Calculated properties

Within PBE, the intermetallic BeCo(110) surface (#221) (film thickness 11.0 Å) is found to have an average distance from each atom to its closest neighbor of 2.231 Å, a separation of the film's two opposite outermost atomic planes of 9.232 Å and a minimum nearest-neighbour distance of 2.217 Å.

The (001) facet of lithium titanium fluoride Li2TiF6 (#136) (film thickness 13.6 Å) was studied in r²SCAN, where its average distance from each atom to its closest neighbor equals 1.888 Å, its separation of the film's two opposite outermost atomic planes equals 11.57 Å and its minimum nearest-neighbour distance equals 1.855 Å.

Within PBEsol, the (11-20) surface of Bh CoPt (P-6m2) (6.7 Å film) is found to have an average distance from each atom to its closest neighbor of 2.464 Å, a separation of the film's two opposite outermost atomic planes of 5.309 Å and a minimum nearest-neighbour distance of 2.365 Å.

Within PBE, the hexagonal close-packed Rh(10-11) surface (film thickness 4.2 Å) is found to have an average distance from each atom to its closest neighbor of 2.588 Å, a separation of the film's two opposite outermost atomic planes of 2.264 Å and a minimum nearest-neighbour distance of 2.516 Å.